Calculated properties

We ran HSE06 on α-ZrNI (Pmmn) and found that its calculated bandgap is 2.19 eV.
When orthorhombic ThSbTe (Immm) is calculated with r2SCAN+rVV10, the calculated bandgap is 0.05 eV.
We ran HSE06 on hexagonal LaHI$_2$ (P6$_3$/mmc) and found that its calculated bandgap is 4.01 eV.
We ran HSE06 on monoclinic SbS$_3$F$_5$ (C2) and found that its calculated bandgap is 1.32 eV.